Simulation summary

Formula & System & Method & Mg-In distance in the product between the atoms that were meant to bond [Å] & r(C-P), bond formed, in the product geometry [Å] \\
\hline
clean InP (110) & reaction Mg(C5H5)2(g) → MgC5H5* + C5H5* (dissociative adsorption; MgC5H5 goes to the In atom and C5H5 to the P atom) at two top atoms that surface each other across a trough (bare In and bare P), 1.47 nm² cell & r²SCAN+rVV10 & 3.34 & 1.99 \\